Computed values

## Ni4GeSi (space group P-6m2)
DFT-PBEsol results
lattice constant a: 3.923 Å
lattice constant c: 4.968 Å
density: 8.415 g/cm³
mean distance to the nearest neighbour: 2.324 Å

## cubic GeSe, +1.5% (001) biaxial strain
DFT-PBEsol results
calculated band gap: 0.00 eV
observed: unstrained GeSe (orthorhombic, Pnma): band gap = 1.16 eV

## Ti5ZrN6 (space group C2/m), +2% (001) biaxial strain
DFT-r2SCAN results
lattice constant a: 5.381 Å
lattice constant b: 9.325 Å
lattice constant c: 5.219 Å
density: 5.598 g/cm³
mean distance to the nearest neighbour: 2.121 Å
shortest distance from N to its first shell of neighbours: 2.091 Å

## pyrite-type PtBi2 (space group Pa-3)
DFT-r2SCAN results
density of states within about 0.4 eV of the Fermi level: 0.328 states/eV per atom
energy relative to the P31m structure: -42.62 meV/atom

## Sb4O3S3 (space group C2)
PBE+D3(BJ) results
lowest optical phonon at the zone centre (negative if imaginary): 22.54 cm⁻¹

## VWSi4 (space group P4/mmm)
DFT-PBEsol results
density of states within about 0.2 eV of the Fermi level: 0.311 states/eV per atom
Drude plasma energy (mean over directions): 3.515 eV
Drude plasma energy (in the basal plane): 3.908 eV
Drude plasma energy (along c): 2.555 eV
resistivity times mean free path, ρλ (mean over directions): 19.07 10⁻¹⁶ Ω m²
resistivity times mean free path, ρλ (in the basal plane): 15.91 10⁻¹⁶ Ω m²

## SnTiS3Se (space group P3m1)
PET-OMat-S+D3(BJ) (machine-learned potential) results
bulk modulus: 39 GPa

## Hg3CdSe4 (space group P-43m), -1.5% (001) biaxial strain, out-of-plane dimension fixed
PET-MAD-S 1.6 (machine-learned potential) results
remark: without LO-TO splitting
highest zone-center phonon frequency: 184 cm-1

## As, 2D sheet, in-plane uniaxial ε = +1%, ⊥ shortest lattice translation
DFT (LDA) results
ionization energy: 4.15 eV

## hexagonal MnPtGa (space group P63/mmc), spins ferromagnetic
DFT-PBE results
density of states within about 0.4 eV of the Fermi level: 0.562 states/eV per atom
spin polarisation near the Fermi level: -28.93 %
largest spin moment on one atom: 3.481 μB

## C5Si7 (space group P3m1), at 3 GPa
DFT-PBEsol results
calculated band gap: 0.00 eV

## Ag5Cl3I2 (space group Immm), +3% (001) biaxial strain, out-of-plane dimension fixed
PET-OMat-S (machine-learned potential) results
energy relative to the unstrained cell: 10.39 meV/atom
mean in-plane stress, positive in tension: 2.071 GPa

## HfTi3N2 (space group Pmn21), +2.4% biaxial strain in the (001) plane
DFT-r2SCAN results
density of states within about 0.4 eV of the Fermi level: 0.495 states/eV per atom
energy relative to the unstrained cell: 15.27 meV/atom
mean in-plane stress, positive in tension: 7.856 GPa

## rutile WO2 (space group P4_2/mnm)
PBEsol+U results
calculated band gap: 0.00 eV

## Co2Li (space group P6_3/mmc), ferromagnetic
DFT-PBEsol results
net magnetic moment: 0.98 μB/atom

## ZnNi3Cs4F12 (space group R-3m)
DFT-r2SCAN results
largest spin moment on one atom: 1.760 μB

## AlGaSc3N5 (space group I4mm), -1.5% (001) biaxial strain
DFT-r2SCAN results
strain normal to the (001) plane: 1.113 %

## Pt3Fe13 (space group P4/mmm)
DFT-PBEsol results
formation energy: -0.02 eV/atom

## Cd4SSeTe2 (space group Pm)
optB88-vdW results
remark: doubtful: it includes the strain energy of another functional's geometry
formation energy: -0.49 eV/atom

## SnAuAgLi (space group F-43m)
PET-OMat-S (machine-learned potential) results
formation energy: -0.30 eV/atom

## Sn2Zn3Ag3 (space group Pm), +0.5% (010) biaxial strain
MACE-MPA-0 (machine-learned potential) results
energy relative to the unstrained cell: 0.117 meV/atom
mean in-plane stress, positive in tension: 0.185 GPa

## BaMo6S8 (space group R-3), +0.8% biaxial strain in the (0001) plane
WC results
remark: doubtful
density of states within about 0.4 eV of the Fermi level: 0.485 states/eV per atom

## Pb2SnS4 (space group Ama2)
PET-MAD-S 1.6 (machine-learned potential) results
formation energy: -0.60 eV/atom

## NbScH2 (space group Pmmm), uniaxial strain ε = +0.8% along [100]
DFT-PBE results
longest distance from Nb to its first shell of neighbours: 1.931 Å
mean transverse strain: -0.173 %